Calculated properties

Q: What does MACE-MPA-0 (machine-learned potential) give for B1 magnesium oxide (001) (t_film = 8.4 Å)?
A: The surface energy γ is 0.74 J/m^2.
In experiments on it, the surface energy is 1.2 J/m² ((001) face, extrapolated to 0 K, cleavage or contact angle).

Task: estimate the PET-MAD-S 1.6 (machine-learned potential) result for Pb₂PF (112̄0) in R3̄m (t_film = 6.2 Å).
Answer: surface energy γ 0.62 J/m^2

Q: What does PBE give for TiIn (110) in P4/mmm (t_film = 6.3 Å) (remark: doubtful: it includes the strain energy of another functional's geometry)?
A: The surface energy γ is 1.18 J/m^2.

Task: estimate the r²SCAN result for In₄P₂AsSb (010) in Cm (t_film = 10.9 Å) (remark: doubtful: it includes the strain energy of another functional's geometry).
Answer: surface energy γ 0.56 J/m^2

Task: estimate the PBE+D3(BJ) result for rock-salt cesium chloride (001) (t_film = 3.4 Å) (remark: doubtful: it includes the strain energy of another functional's geometry).
Answer: surface energy γ 0.20 J/m^2

Task: estimate the MACE-MPA-0 (machine-learned potential) result for the (101̄0) face of titanium (Ti) in P6/mmm (t_film = 18.5 Å).
Answer: surface energy γ 2.28 J/m^2
Measurements on Ti (P63/mmc) find a mean surface energy of 1.7 J/m².

Q: What does SevenNet-l3i5+D3(BJ) (machine-learned potential) give for alpha-quartz-type beryllium fluoride (0001) (t_film = 5.3 Å)?
A: The surface energy γ is 0.96 J/m^2.

Task: estimate the PBE result for α-aluminum fluoride (101̄0) in R3̄c (t_film = 7.1 Å) (remark: doubtful: it includes the strain energy of another functional's geometry).
Answer: surface energy γ 0.85 J/m^2

Task: estimate the PBEsol result for TaSiAs (100) in P4/nmm (t_film = 8.7 Å).
Answer: surface energy γ 2.13 J/m^2

Task: estimate the PW91 result for the (11-20) surface of WC-type NbN in P-6m2 (13.2 Å film) (remark: doubtful: it includes the strain energy of another functional's geometry).
Answer: surface energy γ 2.88 J/m^2

Task: estimate the PBEsol result for the (110) surface of thortveitite (Sc2Si2O7) in C2/m (5.1 Å film).
Answer: surface energy γ 1.05 J/m^2

Task: estimate the LDA result for InAlO₃ (100) in C2/m (t_film = 12.8 Å) (remark: doubtful: it includes the strain energy of another functional's geometry).
Answer: surface energy γ 0.74 J/m^2